compound	space group	case	functional	result
InAl3P4	P-43m	Au on Al's site, an ordered alloy	r²SCAN	d_min(Au–P), q = -2 2.44 angstrom; off-center distance of the Au dopant, charge state -2 0.02 angstrom
zincblende gallium(III) phosphide	No. 216	Au_i defect	HSE06	d_min(Au–P), q = +1 2.34 angstrom; d_min(Au–P), q = -1 2.27 angstrom